[r²SCAN] ordered Cs0.25K0.75Cl (Cmmm, #65): lowest optical phonon at the zone centre (negative if imaginary) = 45.09 cm⁻¹
[LDA] RhAlI6 (C2, #5): lowest optical phonon at the zone centre (negative if imaginary) = 55.05 cm⁻¹